Computed values

formula	case	theory	remark	change in the electron barrier on polarization switching (pointing away from the electrode minus toward it) [eV]
a shorted capacitor of polar (Pca21) Hf0.5Zr0.5O2 (001) between Mo(110) electrodes	8 cation planes thick, ordered alloy, bcc Mo strained to fit the film, abrupt single-domain model, polarization counted from cubic fluorite, with V in place of all the outermost cations and 1/2 O added for each outermost cation at its top interface, at the top electrode	PBEsol with a finer k-mesh on r2SCAN+rVV10 geometries	the same calculation in r2SCAN+rVV10 missed its lab check; sensitive to spin; includes any change in the interface's bonding	-0.10
short-circuited Pt(111)/wurtzite Al<sub>0.67</sub>Sc<sub>0.33</sub>N(0001)/Pt(111) capacitor	8 cation planes thick, ordered alloy with zigzag chains of the rarer cation, fcc Pt strained to fit the film, abrupt single-domain model, with Hf in place of all the outermost cations at its top interface, at the top electrode	RPBE on r2SCAN+rVV10 geometries	the same calculation in r2SCAN+rVV10 missed its lab check; includes any change in the interface's bonding	1.42